Relaxed structures from a DFT study of Co at the coincidence interface of Cu(111) with O-terminated α-Al2O3(0001)

They can include metastable forms and reference structures, such as a clean host or a free molecule. Learned potentials proposed many of the starting structures, and made any amorphous part.

A periodic cell (Al32CoCu89O60, net moment 4.4 μB), relaxed in r2SCAN with the first 33 atoms held:
182
Lattice="8.8491 2.1896 0 -6.3208 6.5688 0 -5.0566 1.4597 24.2337" pbc="T T T"
Al -5.668 4.018 20.464
Al -1.266 5.081 20.464
Al -8.868 7.306 20.464
Al -4.425 8.388 20.479
Al -0.605 2.545 20.688
Al 3.775 3.622 20.688
Al -3.803 5.859 20.688
Al 0.632 6.928 20.709
O 2.323 3.228 21.606
O -3.418 7.313 21.606
O -5.859 8.053 21.606
O -2.062 2.115 21.668
O -4.718 2.909 21.668
O -0.275 4.017 21.669
O -2.702 4.812 21.668
O -5.242 5.409 21.669
O -1.436 9.169 21.669
O 1.787 5.976 21.751
O -7.97 6.215 21.751
O -0.77 6.404 21.751
Cu -3.16 3.279 22.769
Cu 0.541 5.309 23.058
Cu -6.769 5.469 23.058
Cu -0.724 7.817 23.058
Cu -5.756 3.238 23.263
Cu -1.898 5.547 23.263
Cu -8.148 7.62 23.263
Cu -0.692 3.242 23.363
Cu 1.855 3.245 23.362
Cu -4.363 5.435 23.363
Cu -5.639 7.639 23.362
Cu -10.747 7.728 23.363
Cu -3.169 7.71 23.362
Cu -3.156 3.268 0.869
Cu 1.94 3.251 1.05
Cu 0.631 1.122 1.054
Cu 3.131 1.053 1.054
Cu -0.648 3.273 1.061
Cu 4.443 3.284 1.059
Cu 6.928 3.284 1.067
Cu -4.415 5.438 1.058
Cu -1.891 5.424 1.064
Cu 0.652 5.452 1.139
Cu 3.193 5.476 1.066
Cu -0.641 7.637 1.138
Cu 1.898 7.665 1.139
Cu -0.626 0.362 3.145
Cu -1.897 2.545 3.107
Cu 0.647 2.545 3.112
Cu 3.183 2.516 3.11
Cu 5.705 2.532 3.149
Cu -3.16 4.695 3.101
Cu 1.929 4.71 3.143
Cu 4.457 4.716 3.103
Cu -4.43 6.902 3.111
Cu -1.903 6.889 3.142
Cu 3.172 6.9 3.148
Cu -0.628 4.718 3.151
Cu 0.642 6.907 3.182
Cu -0.61 1.805 5.186
Cu 1.915 1.786 5.158
Cu 4.452 1.789 5.185
Cu -4.408 3.956 5.195
Cu -1.89 3.983 5.2
Cu 0.645 3.983 5.192
Cu 3.192 3.965 5.184
Cu 5.721 3.98 5.2
Cu -5.672 6.155 5.187
Cu -3.158 6.154 5.179
Cu -0.627 6.173 5.212
Cu 1.914 6.152 5.212
Cu 0.666 8.363 5.212
Cu 0.673 1.02 7.215
Cu 1.901 3.23 7.222
Cu -3.12 7.633 7.207
Cu -1.836 1.046 7.278
Cu -3.137 3.229 7.28
Cu -0.623 3.246 7.265
Cu 4.466 3.246 7.262
Cu -4.399 5.391 7.252
Cu -1.885 5.449 7.273
Cu 0.623 5.432 7.267
Cu 3.163 5.4 7.275
Cu -0.58 7.646 7.26
Cu 1.936 7.585 7.269
Cu -4.267 6.854 9.238
Cu 0.614 2.376 9.262
Cu -1.88 2.457 9.34
Cu 3.133 2.571 9.277
Cu 1.777 4.642 9.312
Cu -3.08 4.69 9.337
Cu 4.396 4.72 9.338
Cu -6.827 6.774 9.323
Cu -1.804 7.017 9.294
Cu 5.741 2.573 9.36
Cu -5.628 4.637 9.369
Cu -0.66 4.678 9.356
Cu 0.67 6.881 9.355
Cu -1.04 1.212 11.397
Cu -3.478 1.872 11.417
Cu -1.724 3.692 11.406
Cu -4.214 4.316 11.429
Cu 2.849 4.728 11.403
Cu 0.357 5.456 11.412
Cu -2.403 6.111 11.368
Cu -5.04 6.921 11.443
Cu 2.058 7.42 11.42
Cu -0.463 7.857 11.389
Cu 0.917 3.101 11.468
Co -2.816 8.644 11.599
O -3.488 7.268 12.74
O 0.413 1.588 12.807
O -2.043 2.158 12.828
O 4.843 2.659 12.799
O -4.698 2.872 12.848
O 2.448 3.205 12.806
O -0.29 3.978 12.817
O -2.754 4.836 12.832
O -5.186 5.438 12.826
O 1.699 5.936 12.795
O -0.768 6.519 12.799
O 0.954 8.351 12.789
Al -5.696 4.022 13.82
Al -1.264 5.12 13.815
Al -8.838 7.292 13.819
Al -4.45 8.395 13.84
Al -0.642 2.567 14.045
Al 0.63 6.934 14.032
Al 3.798 3.669 14.079
Al -3.8 5.824 14.053
O -3.52 1.743 15.042
O 0.896 2.846 15.038
O -1.649 3.746 15.038
O -4.318 4.368 15.047
O 2.769 4.837 15.043
O -6.694 5.031 15.036
O 0.11 5.471 15.036
O -2.267 6.135 15.027
O -4.806 7.021 15.029
O -7.469 7.654 15.034
O -0.384 8.118 15.029
O -3.046 8.745 15.024
Al -3.16 3.286 15.927
Al 1.255 4.385 15.93
Al -6.323 6.566 15.924
Al -1.895 7.665 15.925
Al -5.693 4.012 16.39
Al -1.267 5.112 16.385
Al -8.847 7.298 16.388
Al -4.426 8.394 16.396
O -2.184 2.274 17.245
O -4.525 2.942 17.246
O 2.24 3.372 17.238
O -0.103 4.045 17.248
O -2.775 4.636 17.245
O -5.351 5.554 17.247
O -3.258 7.32 17.237
O -5.939 7.916 17.237
O -1.505 9.012 17.244
O 1.649 5.733 17.258
O -7.689 6.225 17.254
O -0.919 6.651 17.252
Al -0.631 2.553 18.126
Al 3.791 3.646 18.127
Al -3.795 5.839 18.125
Al 0.63 6.932 18.138
Al -3.161 3.281 18.585
Al 1.267 4.375 18.596
Al -6.322 6.569 18.594
Al -1.901 7.658 18.594
O 0.748 2.867 19.427
O -4.758 6.873 19.427
O -2.946 8.86 19.427
O -3.678 1.785 19.457
O -1.608 3.58 19.458
O -4.198 4.476 19.457
O 2.821 4.697 19.455
O -6.838 5.076 19.485
O 0.231 5.567 19.485
O -2.396 6.15 19.454
O -7.38 7.753 19.454
O -0.35 7.957 19.484

A periodic cell (Al32CoCu89O60, net moment 2.5 μB), relaxed in r2SCAN with the first 33 atoms held:
182
Lattice="8.8491 2.1896 0 -6.3208 6.5688 0 -5.0566 1.4597 24.2337" pbc="T T T"
Al -5.668 4.018 20.464
Al -1.266 5.081 20.464
Al -8.868 7.306 20.464
Al -4.425 8.388 20.479
Al -0.605 2.545 20.688
Al 3.775 3.622 20.688
Al -3.803 5.859 20.688
Al 0.632 6.928 20.709
O 2.323 3.228 21.606
O -3.418 7.313 21.606
O -5.859 8.053 21.606
O -2.062 2.115 21.668
O -4.718 2.909 21.668
O -0.275 4.017 21.669
O -2.702 4.812 21.668
O -5.242 5.409 21.669
O -1.436 9.169 21.669
O 1.787 5.976 21.751
O -7.97 6.215 21.751
O -0.77 6.404 21.751
Cu -3.16 3.279 22.769
Cu 0.541 5.309 23.058
Cu -6.769 5.469 23.058
Cu -0.724 7.817 23.058
Cu -5.756 3.238 23.263
Cu -1.898 5.547 23.263
Cu -8.148 7.62 23.263
Cu -0.692 3.242 23.363
Cu 1.855 3.245 23.362
Cu -4.363 5.435 23.363
Cu -5.639 7.639 23.362
Cu -10.747 7.728 23.363
Cu -3.169 7.71 23.362
Cu -3.157 3.282 0.869
Cu 0.631 1.135 1.051
Cu 3.13 1.066 1.053
Cu -0.649 3.286 1.059
Cu 1.94 3.265 1.052
Cu 4.443 3.297 1.058
Cu 6.927 3.297 1.065
Cu -1.891 5.439 1.065
Cu -4.415 5.452 1.059
Cu 0.652 5.465 1.138
Cu 3.193 5.489 1.064
Cu -0.641 7.649 1.138
Cu 1.898 7.678 1.138
Cu -0.628 0.388 3.142
Cu 3.183 2.542 3.11
Cu -1.899 2.571 3.104
Cu 0.645 2.571 3.11
Cu 5.705 2.557 3.149
Cu -3.162 4.723 3.102
Cu -0.63 4.745 3.147
Cu 1.93 4.736 3.141
Cu 4.457 4.743 3.103
Cu -4.432 6.928 3.109
Cu -1.904 6.917 3.143
Cu 3.172 6.925 3.148
Cu 0.643 6.933 3.182
Cu -0.614 1.841 5.182
Cu 1.913 1.824 5.155
Cu 4.452 1.827 5.188
Cu -4.409 3.997 5.197
Cu -1.893 4.024 5.196
Cu 0.643 4.024 5.183
Cu 3.193 4.004 5.183
Cu 5.721 4.019 5.198
Cu -5.675 6.193 5.186
Cu -3.161 6.196 5.178
Cu -0.627 6.213 5.21
Cu 1.915 6.188 5.212
Cu 0.663 8.4 5.213
Cu 0.669 1.072 7.211
Cu -0.628 3.298 7.25
Cu 1.892 3.286 7.208
Cu -3.124 7.687 7.208
Cu -1.841 1.093 7.28
Cu -3.138 3.283 7.276
Cu 4.474 3.298 7.263
Cu -4.402 5.448 7.255
Cu 3.171 5.444 7.28
Cu -1.887 5.509 7.268
Cu 0.623 5.487 7.261
Cu 1.932 7.63 7.267
Cu -0.584 7.697 7.269
Cu 0.605 2.446 9.249
Cu 3.124 2.662 9.243
Cu -4.269 6.927 9.244
Cu -1.877 2.514 9.331
Cu -0.659 4.745 9.331
Cu 1.775 4.716 9.303
Cu -3.073 4.754 9.324
Cu -6.824 6.829 9.312
Cu -1.82 7.091 9.31
Cu 5.741 2.636 9.396
Cu -5.635 4.692 9.356
Cu 4.422 4.782 9.37
Cu 0.655 6.948 9.371
Cu -1.032 1.267 11.374
Cu -1.704 3.774 11.375
Cu -4.235 4.415 11.383
Cu 2.83 4.754 11.398
Cu 0.353 5.481 11.406
Cu -2.433 6.176 11.39
Cu -5.035 6.951 11.45
Cu 2.048 7.457 11.425
Cu -0.5 7.905 11.43
Cu 0.943 3.114 11.468
Cu -2.836 8.627 11.473
Co -3.529 1.944 11.586
O 0.398 1.583 12.802
O -2.056 2.138 12.796
O 4.865 2.674 12.817
O 2.431 3.223 12.813
O -0.306 3.966 12.817
O -2.757 4.814 12.818
O 4.161 5.039 12.821
O -5.196 5.42 12.822
O 1.712 5.923 12.789
O -0.758 6.507 12.799
O -3.479 7.239 12.795
O 0.959 8.34 12.81
Al -5.692 4.013 13.825
Al -1.27 5.112 13.813
Al -8.83 7.267 13.843
Al -4.434 8.387 13.816
Al -3.801 5.832 14.042
Al 0.633 6.919 14.035
Al -0.629 2.567 14.054
Al 3.784 3.629 14.08
O -3.522 1.736 15.037
O 0.902 2.838 15.035
O -1.652 3.733 15.033
O -4.314 4.36 15.036
O 2.776 4.828 15.037
O -6.691 5.021 15.039
O 0.112 5.458 15.035
O -2.264 6.12 15.032
O -4.812 7.017 15.03
O -7.468 7.653 15.035
O -0.379 8.104 15.045
O -3.048 8.732 15.039
Al -3.162 3.279 15.926
Al 1.259 4.376 15.928
Al -6.321 6.56 15.925
Al -1.895 7.652 15.931
Al -5.692 4.007 16.391
Al -1.266 5.104 16.384
Al -8.848 7.291 16.398
Al -4.426 8.386 16.388
O -2.184 2.268 17.246
O -4.525 2.936 17.244
O 2.24 3.366 17.237
O -0.103 4.039 17.246
O -2.775 4.629 17.243
O -5.349 5.548 17.247
O -3.258 7.314 17.239
O -5.939 7.911 17.237
O -1.506 9.006 17.249
O 1.65 5.727 17.256
O -7.687 6.22 17.256
O -0.919 6.643 17.256
Al -0.63 2.549 18.126
Al 3.789 3.641 18.127
Al -3.794 5.834 18.126
Al 0.63 6.927 18.139
Al -3.161 3.278 18.585
Al 1.267 4.371 18.594
Al -6.321 6.567 18.594
Al -1.902 7.655 18.596
O 0.748 2.865 19.428
O -4.758 6.871 19.428
O -2.945 8.858 19.429
O -3.678 1.783 19.457
O -1.607 3.579 19.457
O -4.198 4.473 19.457
O 2.821 4.696 19.454
O -6.837 5.074 19.485
O 0.232 5.565 19.485
O -2.396 6.147 19.455
O -7.379 7.751 19.454
O -0.349 7.955 19.485

A periodic cell (Al32CoCu89O60, net moment 2.5 μB), relaxed in r2SCAN with the first 33 atoms held:
182
Lattice="8.8491 2.1896 0 -6.3208 6.5688 0 -5.0566 1.4597 24.2337" pbc="T T T"
Al -5.668 4.018 20.464
Al -1.266 5.081 20.464
Al -8.868 7.306 20.464
Al -4.425 8.388 20.479
Al -0.605 2.545 20.688
Al 3.775 3.622 20.688
Al -3.803 5.859 20.688
Al 0.632 6.928 20.709
O 2.323 3.228 21.606
O -3.418 7.313 21.606
O -5.859 8.053 21.606
O -2.062 2.115 21.668
O -4.718 2.909 21.668
O -0.275 4.017 21.669
O -2.702 4.812 21.668
O -5.242 5.409 21.669
O -1.436 9.169 21.669
O 1.787 5.976 21.751
O -7.97 6.215 21.751
O -0.77 6.404 21.751
Cu -3.16 3.279 22.769
Cu 0.541 5.309 23.058
Cu -6.769 5.469 23.058
Cu -0.724 7.817 23.058
Cu -5.756 3.238 23.263
Cu -1.898 5.547 23.263
Cu -8.148 7.62 23.263
Cu -0.692 3.242 23.363
Cu 1.855 3.245 23.362
Cu -4.363 5.435 23.363
Cu -5.639 7.639 23.362
Cu -10.747 7.728 23.363
Cu -3.169 7.71 23.362
Cu -3.154 3.275 0.867
Cu 1.942 3.257 1.049
Cu 0.634 1.128 1.051
Cu 3.133 1.058 1.053
Cu -0.646 3.28 1.059
Cu 4.446 3.289 1.057
Cu 6.93 3.29 1.066
Cu -4.413 5.444 1.058
Cu -1.889 5.431 1.064
Cu 0.654 5.458 1.137
Cu 3.195 5.481 1.063
Cu -0.639 7.642 1.139
Cu 1.9 7.67 1.138
Cu -0.622 0.372 3.141
Cu 3.189 2.527 3.106
Cu 5.71 2.544 3.148
Cu -1.892 2.558 3.103
Cu 0.651 2.557 3.107
Cu -3.157 4.709 3.101
Cu -0.625 4.732 3.147
Cu 1.933 4.721 3.139
Cu 4.463 4.73 3.099
Cu -4.427 6.912 3.109
Cu -1.899 6.902 3.143
Cu 3.176 6.909 3.146
Cu 0.646 6.918 3.184
Cu 1.922 1.803 5.149
Cu -0.604 1.819 5.177
Cu 4.46 1.807 5.185
Cu -4.4 3.975 5.198
Cu -1.885 4.004 5.195
Cu 0.648 4.003 5.182
Cu 3.203 3.986 5.173
Cu 5.733 4.001 5.194
Cu -5.668 6.166 5.182
Cu -3.152 6.173 5.181
Cu -0.622 6.191 5.217
Cu 1.92 6.166 5.212
Cu 0.671 8.379 5.214
Cu 0.684 1.032 7.197
Cu -0.618 3.263 7.243
Cu 1.91 3.265 7.194
Cu 4.489 3.278 7.246
Cu -3.111 7.655 7.205
Cu -1.828 1.065 7.279
Cu -3.123 3.256 7.282
Cu -4.391 5.418 7.258
Cu 3.176 5.424 7.276
Cu -1.877 5.473 7.281
Cu 0.632 5.454 7.27
Cu 1.939 7.603 7.269
Cu -0.577 7.668 7.271
Cu 0.655 2.406 9.202
Cu 3.158 2.626 9.21
Cu -1.86 2.472 9.342
Cu -3.078 4.713 9.346
Cu -0.652 4.667 9.339
Cu 1.801 4.688 9.33
Cu 4.404 4.763 9.35
Cu -6.812 6.808 9.314
Cu -4.248 6.899 9.255
Cu -1.802 7.034 9.317
Cu 5.745 2.596 9.374
Cu -5.623 4.683 9.361
Cu 0.662 6.911 9.368
Cu -1.108 1.178 11.391
Cu 0.752 3.067 11.423
Cu -1.799 3.69 11.42
Cu 5.296 4.017 11.433
Cu -4.254 4.279 11.421
Cu 0.243 5.477 11.399
Cu -2.497 6.135 11.379
Cu -5.065 6.924 11.45
Cu 2.029 7.423 11.413
Cu -0.522 7.897 11.436
Cu -2.857 8.586 11.441
Co 2.673 4.686 11.579
O 0.406 1.589 12.79
O -2.049 2.153 12.83
O 4.843 2.637 12.837
O 2.431 3.225 12.752
O -0.297 3.98 12.829
O -2.762 4.821 12.831
O 4.122 5.05 12.836
O -5.198 5.419 12.82
O 1.728 5.911 12.755
O -0.752 6.508 12.82
O -3.486 7.242 12.791
O 0.965 8.328 12.812
Al -5.681 4.03 13.848
Al -1.275 5.114 13.822
Al -8.843 7.288 13.822
Al -4.438 8.394 13.809
Al -0.645 2.562 14.046
Al -3.801 5.84 14.042
Al 3.815 3.636 14.077
Al 0.616 6.934 14.056
O 0.901 2.845 15.02
O -1.649 3.74 15.044
O 2.772 4.827 15.028
O -6.698 5.021 15.038
O 0.114 5.465 15.039
O -2.266 6.127 15.036
O -4.816 7.023 15.026
O -7.471 7.651 15.036
O -0.383 8.115 15.048
O -3.054 8.741 15.026
O -3.52 1.743 15.051
O -4.315 4.372 15.051
Al -3.16 3.285 15.931
Al 1.258 4.376 15.927
Al -6.325 6.565 15.925
Al -1.9 7.661 15.928
Al -5.692 4.009 16.401
Al -1.268 5.109 16.39
Al -8.849 7.296 16.392
Al -4.429 8.389 16.382
O -2.185 2.271 17.25
O -4.526 2.939 17.248
O 2.239 3.368 17.234
O -0.102 4.041 17.246
O -2.775 4.632 17.249
O -5.352 5.553 17.247
O -3.261 7.319 17.236
O -5.94 7.916 17.235
O -1.507 9.009 17.248
O 1.649 5.729 17.257
O -7.688 6.223 17.256
O -0.92 6.648 17.257
Al -0.63 2.551 18.126
Al 3.788 3.642 18.127
Al -3.795 5.839 18.126
Al 0.629 6.93 18.14
Al -3.161 3.28 18.588
Al 1.266 4.372 18.594
Al -6.322 6.569 18.594
Al -1.902 7.657 18.594
O 0.748 2.866 19.427
O -4.758 6.872 19.428
O -2.947 8.859 19.428
O -3.678 1.783 19.459
O -1.607 3.58 19.459
O -4.199 4.475 19.458
O 2.82 4.696 19.454
O -6.838 5.075 19.485
O 0.232 5.566 19.485
O -2.397 6.149 19.455
O -7.379 7.752 19.455
O -0.35 7.956 19.485

A periodic cell (Al32CoCu89O60, net moment 2.4 μB), relaxed in r2SCAN with the first 33 atoms held:
182
Lattice="8.8491 2.1896 0 -6.3208 6.5688 0 -5.0566 1.4597 24.2337" pbc="T T T"
Al -5.668 4.018 20.464
Al -1.266 5.081 20.464
Al -8.868 7.306 20.464
Al -4.425 8.388 20.479
Al -0.605 2.545 20.688
Al 3.775 3.622 20.688
Al -3.803 5.859 20.688
Al 0.632 6.928 20.709
O 2.323 3.228 21.606
O -3.418 7.313 21.606
O -5.859 8.053 21.606
O -2.062 2.115 21.668
O -4.718 2.909 21.668
O -0.275 4.017 21.669
O -2.702 4.812 21.668
O -5.242 5.409 21.669
O -1.436 9.169 21.669
O 1.787 5.976 21.751
O -7.97 6.215 21.751
O -0.77 6.404 21.751
Cu -3.16 3.279 22.769
Cu 0.541 5.309 23.058
Cu -6.769 5.469 23.058
Cu -0.724 7.817 23.058
Cu -5.756 3.238 23.263
Cu -1.898 5.547 23.263
Cu -8.148 7.62 23.263
Cu -0.692 3.242 23.363
Cu 1.855 3.245 23.362
Cu -4.363 5.435 23.363
Cu -5.639 7.639 23.362
Cu -10.747 7.728 23.363
Cu -3.169 7.71 23.362
Cu -3.162 3.279 0.868
Cu 0.625 1.131 1.053
Cu 3.124 1.062 1.052
Cu -0.654 3.283 1.058
Cu 1.934 3.261 1.052
Cu 4.438 3.293 1.059
Cu 6.922 3.294 1.065
Cu -4.421 5.447 1.058
Cu -1.897 5.435 1.064
Cu 0.646 5.462 1.139
Cu 3.187 5.485 1.065
Cu -0.647 7.646 1.139
Cu 1.891 7.674 1.139
Cu -0.64 0.38 3.143
Cu 3.173 2.534 3.109
Cu -1.91 2.566 3.101
Cu 0.634 2.564 3.107
Cu 5.693 2.55 3.149
Cu -3.174 4.717 3.102
Cu -0.641 4.74 3.148
Cu 1.918 4.729 3.142
Cu 4.446 4.736 3.102
Cu -4.443 6.92 3.11
Cu -1.915 6.909 3.144
Cu 3.159 6.917 3.147
Cu 0.63 6.926 3.185
Cu -0.631 1.833 5.178
Cu 1.897 1.813 5.152
Cu 4.438 1.816 5.187
Cu -4.428 3.987 5.195
Cu -1.911 4.017 5.194
Cu 0.624 4.014 5.182
Cu 3.178 3.993 5.18
Cu 5.706 4.01 5.196
Cu -5.693 6.179 5.184
Cu -3.177 6.186 5.183
Cu -0.645 6.202 5.217
Cu 1.896 6.177 5.215
Cu 0.646 8.39 5.217
Cu 0.645 1.052 7.199
Cu -0.658 3.293 7.245
Cu 1.871 3.274 7.2
Cu -3.143 7.677 7.209
Cu -1.86 1.081 7.278
Cu -3.159 3.274 7.273
Cu 4.453 3.284 7.257
Cu -4.423 5.434 7.258
Cu 3.145 5.434 7.275
Cu -1.907 5.494 7.281
Cu 0.6 5.467 7.273
Cu 1.908 7.613 7.273
Cu -0.604 7.676 7.276
Cu 0.557 2.437 9.205
Cu 3.093 2.652 9.24
Cu -4.303 6.93 9.238
Cu -1.91 2.49 9.335
Cu -3.105 4.746 9.34
Cu 1.755 4.697 9.318
Cu 4.401 4.77 9.329
Cu -6.851 6.804 9.315
Cu -1.851 7.063 9.322
Cu 5.719 2.589 9.366
Cu -5.647 4.679 9.366
Cu -0.684 4.727 9.38
Cu 0.632 6.907 9.396
Cu -1.028 1.224 11.395
Cu 1.012 3.002 11.404
Cu -1.757 3.683 11.413
Cu 5.37 4.013 11.401
Cu -4.237 4.273 11.419
Cu 2.912 4.595 11.367
Cu -2.471 6.119 11.392
Cu 2.04 7.424 11.423
Cu -0.5 7.888 11.441
Cu -2.828 8.574 11.446
Cu -5.028 6.889 11.457
Co 0.349 5.389 11.587
O 0.423 1.595 12.795
O -2.016 2.171 12.833
O 2.427 3.228 12.803
O -0.293 4.008 12.768
O -2.752 4.817 12.845
O 4.154 5.051 12.828
O -5.203 5.407 12.815
O 1.689 5.941 12.779
O -0.729 6.486 12.817
O -3.472 7.223 12.798
O 0.969 8.342 12.817
O -1.454 9.203 12.805
Al -5.688 3.999 13.821
Al -1.286 5.113 13.846
Al -8.838 7.298 13.816
Al -4.419 8.388 13.814
Al 3.806 3.638 14.043
Al -3.806 5.828 14.047
Al -0.625 2.549 14.051
Al 0.633 6.948 14.073
O -3.52 1.74 15.036
O 0.903 2.844 15.024
O -1.636 3.733 15.039
O -4.313 4.362 15.042
O 2.775 4.825 15.028
O -6.684 5.02 15.041
O 0.116 5.462 15.036
O -2.266 6.124 15.045
O -4.81 7.02 15.029
O -7.466 7.647 15.037
O -0.382 8.117 15.047
O -3.044 8.741 15.029
Al -3.158 3.278 15.923
Al 1.265 4.375 15.927
Al -6.318 6.562 15.928
Al -1.897 7.662 15.932
Al -5.688 4.007 16.39
Al -1.264 5.108 16.399
Al -8.847 7.293 16.389
Al -4.424 8.388 16.384
O -2.182 2.27 17.244
O -4.523 2.937 17.244
O 2.242 3.367 17.235
O -0.099 4.039 17.248
O -2.774 4.629 17.246
O -5.348 5.549 17.247
O -3.257 7.318 17.239
O -5.936 7.914 17.236
O -1.503 9.008 17.249
O 1.652 5.728 17.255
O -7.686 6.222 17.256
O -0.916 6.648 17.258
Al -0.629 2.548 18.126
Al 3.791 3.642 18.125
Al -3.793 5.837 18.126
Al 0.634 6.929 18.14
Al -3.16 3.279 18.585
Al 1.268 4.372 18.595
Al -6.32 6.568 18.594
Al -1.9 7.657 18.596
O 0.749 2.865 19.428
O -4.757 6.871 19.428
O -2.945 8.859 19.428
O -3.677 1.783 19.458
O -1.607 3.579 19.457
O -4.197 4.474 19.457
O 2.822 4.696 19.454
O -6.837 5.074 19.485
O 0.233 5.565 19.485
O -2.396 6.148 19.455
O -7.379 7.751 19.454
O -0.348 7.956 19.486

A periodic cell (Al32CoCu90O60, net moment 2.7 μB), relaxed in r2SCAN with the first 33 atoms held:
183
Lattice="8.8491 2.1896 0 -6.3208 6.5688 0 -5.0566 1.4597 24.2337" pbc="T T T"
Al -5.668 4.018 20.464
Al -1.266 5.081 20.464
Al -8.868 7.306 20.464
Al -4.425 8.388 20.479
Al -0.605 2.545 20.688
Al 3.775 3.622 20.688
Al -3.803 5.859 20.688
Al 0.632 6.928 20.709
O 2.323 3.228 21.606
O -3.418 7.313 21.606
O -5.859 8.053 21.606
O -2.062 2.115 21.668
O -4.718 2.909 21.668
O -0.275 4.017 21.669
O -2.702 4.812 21.668
O -5.242 5.409 21.669
O -1.436 9.169 21.669
O 1.787 5.976 21.751
O -7.97 6.215 21.751
O -0.77 6.404 21.751
Cu -3.16 3.279 22.769
Cu 0.541 5.309 23.058
Cu -6.769 5.469 23.058
Cu -0.724 7.817 23.058
Cu -5.756 3.238 23.263
Cu -1.898 5.547 23.263
Cu -8.148 7.62 23.263
Cu -0.692 3.242 23.363
Cu 1.855 3.245 23.362
Cu -4.363 5.435 23.363
Cu -5.639 7.639 23.362
Cu -10.747 7.728 23.363
Cu -3.169 7.71 23.362
Cu -3.165 3.273 0.857
Cu 0.623 1.125 1.045
Cu 3.121 1.058 1.042
Cu -0.656 3.276 1.048
Cu 1.931 3.253 1.041
Cu 4.433 3.288 1.049
Cu -4.422 5.443 1.047
Cu 6.917 3.289 1.054
Cu -1.899 5.427 1.053
Cu 0.645 5.455 1.124
Cu 3.185 5.481 1.055
Cu -0.651 7.641 1.124
Cu 1.89 7.67 1.125
Cu -0.644 0.368 3.12
Cu 0.632 2.547 3.093
Cu 3.162 2.526 3.093
Cu 5.683 2.539 3.124
Cu -1.914 2.551 3.079
Cu -3.174 4.707 3.079
Cu -0.64 4.723 3.12
Cu 1.912 4.719 3.118
Cu 4.439 4.729 3.078
Cu -4.443 6.913 3.095
Cu -1.918 6.899 3.119
Cu 0.626 6.915 3.148
Cu 3.158 6.914 3.122
Cu -0.64 1.804 5.151
Cu 1.891 1.798 5.151
Cu 4.41 1.803 5.155
Cu -4.429 3.983 5.156
Cu -1.907 3.991 5.154
Cu 0.627 3.981 5.152
Cu 3.161 3.99 5.151
Cu 5.687 3.994 5.155
Cu -5.689 6.181 5.157
Cu -3.169 6.173 5.155
Cu -0.643 6.176 5.165
Cu 1.895 6.176 5.166
Cu 0.627 8.37 5.168
Cu -1.906 1.056 7.211
Cu 0.629 1.058 7.213
Cu -0.645 3.23 7.205
Cu 1.889 3.248 7.207
Cu -3.165 3.253 7.215
Cu 4.403 3.272 7.207
Cu -4.41 5.442 7.21
Cu -1.893 5.44 7.222
Cu 0.627 5.418 7.184
Cu 3.152 5.452 7.216
Cu -3.167 7.636 7.218
Cu -0.663 7.639 7.186
Cu 1.907 7.642 7.196
Cu 0.619 6.889 9.139
Cu 5.617 2.535 9.224
Cu -0.618 4.628 9.243
Cu -1.935 2.496 9.274
Cu 0.636 2.511 9.267
Cu 3.163 2.517 9.283
Cu -3.137 4.691 9.283
Cu 1.893 4.701 9.266
Cu 4.412 4.737 9.283
Cu -5.66 4.75 9.262
Cu -6.947 6.895 9.287
Cu -4.438 6.883 9.27
Cu -1.92 6.91 9.294
Cu -0.563 6.024 11.113
Cu 0.45 8.313 11.107
Cu 1.913 1.752 11.22
Co 1.887 6.265 11.186
Cu -0.695 1.901 11.255
Cu 3.24 3.977 11.292
Cu -3.267 6.061 11.277
Cu -3.225 1.763 11.361
Cu -1.891 3.924 11.397
Cu -4.43 4.009 11.354
Cu 0.85 4.009 11.461
Cu -6.097 6.372 11.726
Cu -1.886 7.929 11.743
O -1.993 2.151 12.811
O 4.89 2.749 12.844
O 2.352 3.232 12.809
O -2.749 4.862 12.832
O 4.117 5.017 12.831
O -5.101 5.319 12.841
O -3.446 7.267 12.812
O -5.884 8.086 12.794
O -0.364 3.964 12.857
O 1.663 5.881 12.898
O -7.797 6.143 12.89
O -0.775 6.595 12.884
Al -1.271 5.151 13.832
Al -8.796 7.303 13.835
Al -4.43 8.393 13.83
Al -5.688 3.973 13.861
Al -0.636 2.575 14.065
Al 3.8 3.642 14.075
Al -3.788 5.823 14.079
Al 0.636 6.943 14.064
O 0.901 2.839 15.04
O -4.808 7.017 15.035
O -3.043 8.74 15.036
O -3.51 1.747 15.055
O -1.649 3.751 15.056
O -4.309 4.356 15.067
O 2.785 4.814 15.071
O -6.677 5.017 15.066
O 0.112 5.473 15.061
O -2.268 6.131 15.065
O -7.454 7.668 15.061
O -0.37 8.128 15.062
Al -3.153 3.28 15.94
Al 1.257 4.379 15.938
Al -6.317 6.561 15.938
Al -1.887 7.668 15.94
Al -5.686 4.008 16.412
Al -1.266 5.11 16.399
Al -8.845 7.299 16.399
Al -4.423 8.39 16.396
O 2.24 3.367 17.248
O -3.256 7.321 17.248
O -5.932 7.914 17.248
O -2.181 2.271 17.262
O -4.52 2.94 17.265
O -0.1 4.042 17.259
O -2.771 4.632 17.263
O -5.346 5.552 17.262
O 1.653 5.728 17.273
O -7.684 6.226 17.268
O -0.917 6.65 17.27
O -1.502 9.011 17.259
Al -0.627 2.55 18.13
Al 3.79 3.643 18.131
Al -3.79 5.839 18.131
Al 0.633 6.932 18.143
Al -3.159 3.28 18.593
Al 1.267 4.373 18.6
Al -6.319 6.569 18.6
Al -1.899 7.658 18.599
O 0.75 2.867 19.434
O -4.756 6.873 19.435
O -2.944 8.859 19.435
O -3.677 1.784 19.466
O -1.606 3.579 19.466
O -4.196 4.475 19.466
O 2.821 4.696 19.462
O -6.836 5.076 19.492
O 0.233 5.566 19.493
O -2.395 6.151 19.462
O -7.377 7.751 19.462
O -0.348 7.957 19.492
